1. α-cristobalite SiO2(101) with 4.9 Si-H per nm², reaction Ru(PhEt)(Et-chd) → Ru(PhEt)* + Et-chd (with further changes of bonds; Ru(PhEt)(Et-chd) = (1-ethyl-1,4-cyclohexadiene)(ethylbenzene)ruthenium), 1.63 nm² cell, gas at 10 Pa: transition-state theory on r2SCAN+rVV10 (remark: this method missed its lab check on sticking probabilities; a lower path may exist; an upper limit; from a constrained structure, not a true saddle; with estimated vibrations) Arrhenius activation energy of the reaction from the adsorbed state (250 °C) 1.49 eV, log10 of the prefactor of the reaction from the adsorbed state in s⁻¹ (250 °C) 13.4, log10 of the rate constant of the reaction from the adsorbed state in s⁻¹ (250 °C) -0.9, log10 of the reaction probability per collision (250 °C) -13.7
2. chlorinated monoclinic HfO2(-111), with 2.3 terminal Cl and 6.9 bridging Cl per nm², reaction Mo(CO)6 → Mo(CO)5* + CO, 1.31 nm² cell: optB88-vdW//r2SCAN+rVV10 (remark: not checked against measurements; includes the strain of a crowded layer) reaction energy (from the separated reactants to the adsorbed products) 0.41 eV, reaction energy (from the separated reactants to the separated products) 0.62 eV, desorption energy of the gaseous product 0.22 eV
3. clean W(110) surface, MoF6 adsorbed on a full inhibitor layer of butanethiol (bound by BuSH → C4H9S* + ½ H2; 6.1 per nm²), in-plane cell area 1.48 nm²: optB88-vdW//r2SCAN+rVV10 (remark: not checked against measurements; the adsorbed precursor is ionized, so this holds only at about one per cell) molecular adsorption energy (negative if bound) -1.56 eV
4. clean Ru(0001) surface, full inhibitor layer of benzenethiol (bound by PhSH → C6H5S* + ½ H2), grafting density 1.9 molecules/nm², 1.57 nm² simulation cell: r2SCAN+rVV10 (remark: this method missed its lab check on layers' densities and losses) mean reaction energy per molecule -4.37 eV
5. bare Cu(100), reaction HfCp(NMe2)3 → C11H22HfN3* + H* (by C-H scission; HfCp(NMe2)3 = (cyclopentadienyl)tris(dimethylamido)hafnium), 1.01 nm² cell: optB88-vdW//r2SCAN+rVV10 (remark: r2SCAN+rVV10 missed its lab check on barriers; crowded by its periodic images) transition-state energy (relative to the separated reactants) -0.07 eV
6. TiN(111) with NH adsorbed at full coverage in the would-be N positions of the next layer, MoF6 adsorbed, surface cell area 0.93 nm², p = 10 Pa: transition-state theory on r2SCAN+rVV10 (remark: not checked against measurements; crowded by its periodic images; the adsorbed molecule is an ion) log10 of the equilibrium fractional coverage by the intact molecule, ignoring reactions (250 °C) 0.0